Calculated properties

bare TiN(100) slab, MoO2Cl2 adsorbed on a full inhibitor layer of 2,2,6,6-tetramethyl-3,5-heptanedione (enol) (bound by Hthd → C11H19O2* + ½ H2; 1.7 per nm²), less one molecule per cell,, slab cell with a surface area of 1.78 nm² by optB88-vdW//r2SCAN+rVV10 (remark: not checked against measurements; its electronic state is in doubt) => adsorption energy of the intact molecule, negative when bound -4.34 eV